DFT results

cyclo[CCCHCHCHCH] adsorbed on Si-terminated tetragonal WSi2(112) precovered with 14.5 Si per nm², 1.24 nm² cell / rev-vdW-DF2 (remark: this method missed its lab check on clean surfaces; the surface itself rearranges; an adsorbed state may be short-lived; the search may have missed a lower arrangement of the layer) / formation energy (against CH4(g) and H2(g)): 5.49 eV / change in adsorption energy from the clean surface (positive if weaker): -0.90 eV
Rh(CO)2 adsorbed on Rh(100) / RPBE//rev-vdW-DF2 (remark: the same calculation in rev-vdW-DF2 missed its lab check) / formation energy (against Rh(s), CH4(g), H2O(g) and H2(g)): 2.74 eV
CH₂CH(O)CCH adsorbed on the Ir(100) surface / optB88-vdW//rev-vdW-DF2 (remark: the same calculation in rev-vdW-DF2 missed its lab check) / formation energy (against CH4(g), H2O(g) and H2(g)): 3.53 eV
SiFI₂ adsorbed on the NiSi (010) facet terminated by nickel and silicon (b axis shortest, c axis longest) / RPBE//rev-vdW-DF2 (remark: the same calculation in rev-vdW-DF2 missed its lab check) / formation energy (against HF(g), SiH4(g), HI(g) and H2(g)): -2.63 eV
Zr(cyclo[CCHCHCHCH])Cl3 adsorbed on Al-terminated D023-ZrAl3(110) / r2SCAN+rVV10//rev-vdW-DF2 (remark: the same calculation in rev-vdW-DF2 missed its lab check) / formation energy (against Zr(s), CH4(g), HCl(g) and H2(g)): -0.94 eV
atomic H adsorbed on Al-terminated θ-CuAl2(001) precovered with 6.8 I per nm², 1.46 nm² cell / rev-vdW-DF2 (remark: this method missed its lab check on clean surfaces; the surface itself rearranges) / formation energy (against H2(g)): -0.09 eV / change in adsorption energy from the clean surface (positive if weaker): 0.01 eV
interstitial H defect near the a-Al₂O₃/β-Ga₂O₃ interface with (2̄01) orientation, 4.7 Å into the amorphous Al2O3 from interface 1, bonded to 1 O at charge +1, bonded to 2 Al at charge -1, Fermi level at the VBM of β-Ga2O3, against H2 molecules / HISS (remark: one site in one model; not checked against measurements) / formation energy (charge 0): 2.82 eV / formation energy (charge -1): 6.89 eV
HCO adsorbed at 15.3 Si nm⁻² precoverage on the Ni-terminated δ-Ni₂Si(100) surface (axes b<a<c), 1.05 nm² cell / RPBE//rev-vdW-DF2 (remark: the same calculation in rev-vdW-DF2 missed its lab check on clean surfaces) / formation energy (against CH4(g), H2O(g) and H2(g)): 1.66 eV / change in adsorption energy from the clean surface (positive if weaker): -0.34 eV
an O vacancy near the interface of amorphous ZrO2 on amorphous SiO2, 4.1 Å into the amorphous SiO2 from interface 2, at a site bonded to 2 Si, Fermi level at the VBM of amorphous ZrO2, against O2 molecules / HSE06 (remark: one site in one model; not converged with the cell's size; not checked against measurements) / formation energy (charge +2): 1.17 eV
V_O in amorphous Sn-Zn-O (Sn:Zn = 1:2 at. ratio), mean over sites, Fermi level at the conduction band minimum, against ½O2 / HSE06 (remark: a learned potential made the glass; not checked against measurements; some of its traps are shallow in r2SCAN, and may ionise in a larger cell) / formation energy (charge 0): 3.18 eV
C* on Si-terminated NbSi₂(101̄2) pre-covered with 13.7 Si nm⁻², 1.53 nm² cell / rev-vdW-DF2 (remark: this method missed its lab check on clean surfaces; the layer has a lower arrangement that the search missed) / formation energy (against CH4(g) and H2(g)): 1.63 eV / change in adsorption energy from the clean surface (positive if weaker): -0.14 eV
Ta(HI)NI3 adsorbed on N-terminated ε-TaN(10-11) / RPBE//rev-vdW-DF2 (remark: the same calculation in rev-vdW-DF2 missed its lab check; some starts fell apart, so it may be short-lived) / formation energy (against Ta(s), HI(g), NH3(g) and H2(g)): -5.29 eV
O interstitial near the amorphous Al₂O₃/amorphous InGaZnO₄ interface, 5.0 Å into the amorphous Al2O3 from interface 2, bonded to 1 O at charge +2, bonded to 3 Al at charge -2, Fermi level at the VBM of amorphous InGaZnO4, against O2 molecules / HISS (remark: one site in one model; its depth differs with its charge; not checked against measurements) / formation energy (charge +1): -0.69 eV / formation energy (charge -2): 5.99 eV
atomic N adsorbed on Ru/Si-terminated CsCl-type RuSi(110) precovered with 14.4 Si per nm², 0.97 nm² cell / optB88-vdW//rev-vdW-DF2 (remark: the same calculation in rev-vdW-DF2 missed its lab check on clean surfaces; the surface itself rearranges) / formation energy (against NH3(g) and H2(g)): -0.59 eV / change in adsorption energy from the clean surface (positive if weaker): -1.27 eV
NH₂ adsorbate on Ru(0001) predosed with 1.3 hfac per square nanometre, 1.59 nm² cell, hfac: hexafluoroacetylacetonate / rev-vdW-DF2 (remark: this method missed its lab check on clean surfaces) / formation energy (against NH3(g) and H2(g)): -0.80 eV
Ag interstitial near the amorphous HfO₂/amorphous InGaZn₄O₇ interface, 3.7 Å into the amorphous InGaZn4O7 from interface 2, bonded to 4 O at charge +5, bonded to 3 O + 3 Zn at charge +1, Fermi level at the VBM of amorphous InGaZn4O7, against fcc Ag / HISS (remark: one site in one model; includes a wider rearrangement of the stack; the defect moves or rebonds away from this site; its depth differs with its charge; a hybrid's energy for a metal is a doubtful reference; not checked against measurements) / formation energy (charge +4): -5.87 eV / formation energy (charge +3): -4.77 eV / formation energy (charge +2): -2.69 eV
Si on Hf's site near the interface of HfO2 on Si(001), 6.2 Å into the amorphous HfO2 from interface 2, the lower (001) face of Si against HfO2, at a site bonded to 6 O, Fermi level at the VBM of Si, against Si and hcp Hf / HISS (remark: one site in one model; includes a wider rearrangement of the stack; not converged with the cell's size; a hybrid's energy for a metal is a doubtful reference; not checked against measurements) / formation energy (charge 0): 2.62 eV
SiH2I adsorbed on Si-terminated HfSi(210) (axes b < c < a) / RPBE//rev-vdW-DF2 (remark: the same calculation in rev-vdW-DF2 missed its lab check; some starts fell apart, so it may be short-lived) / formation energy (against SiH4(g), HI(g) and H2(g)): -1.43 eV
H interstitial near where SiO₂ meets the (11̄00) face of GaN, 1.9 Å into the amorphous SiO2 from interface 2, bonded to 1 O at charge +1, bonded to 1 Si at charge -1, Fermi level at the VBM of GaN, against H2 molecules / HSE06 (remark: one site in one model; not checked against measurements) / formation energy (charge +1): -2.47 eV
CH3CH(CH3)NCHCH adsorbed on Al-terminated Ni2Al3(10-11) / r2SCAN+rVV10//rev-vdW-DF2 (remark: the same calculation in rev-vdW-DF2 missed its lab check) / formation energy (against CH4(g), NH3(g) and H2(g)): 3.30 eV
OH adsorbed on Mo(110) precovered with 2.7 N(CH3)2 per nm², 1.12 nm² cell / r2SCAN+rVV10//rev-vdW-DF2 (remark: the same calculation in rev-vdW-DF2 missed its lab check on clean surfaces) / formation energy (against H2O(g) and H2(g)): -1.47 eV / change in adsorption energy from the clean surface (positive if weaker): 0.09 eV
Mo(CH3NCH2)(N(CH3)2)3 adsorbed on Mo/Si-terminated tetragonal MoSi2(110) / RPBE//rev-vdW-DF2 (remark: the same calculation in rev-vdW-DF2 missed its lab check) / formation energy (against Mo(s), CH4(g), NH3(g) and H2(g)): 10.51 eV
interstitial H at the interfaces of Si₃N₄ on both polar surfaces of GaN, 3.7 Å into the GaN from interface 1, the Ga face, (0001), of GaN against Si3N4, bonded to 1 N at charge +1, bonded to 2 Ga at charge -1, Fermi level at the VBM of GaN, against H2 molecules / r2SCAN (remark: one site in one model; the H stays a proton, with its electrons on the stack's own atoms; not checked against measurements) / formation energy (charge 0): 2.42 eV
near-interfacial V_Si center in a SiO₂-on-Si(111) stack, 1.9 Å into the Si from interface 1, at a site bonded to 4 Si, Fermi level at the VBM of Si, against Si / r2SCAN (remark: one site in one model; the carrier is trapped on other atoms nearby; not checked against measurements) / formation energy (charge -2): 4.74 eV